| formula | space group | theory | volume [Å3/atom] |
|---|---|---|---|
| YbAuZn | Pnma | DFT (r2SCAN) | 20.4 |
| rhombohedral TlAl3B4O12 | R32, rhombohedral | DFT (r2SCAN) | 9.0 |
| Pt6CuAl5 | Immm | DFT (r2SCAN) | 14.2 |
| orthorhombic Pd6ScY5 | Immm, orthorhombic | DFT (r2SCAN) | 20.8 |
| monoclinic Zn2CdK2S4 | C2/m, monoclinic | DFT (r2SCAN) | 23.1 |
| monoclinic YBa2F8 | C2/m, monoclinic | DFT (r2SCAN) | 15.2 |
| Zr4AlC2Bi | P-6m2 | DFT (r2SCAN) | 18.1 |
| tetragonal MgSr2 | I4/mmm, tetragonal | DFT (r2SCAN) | 43.5 |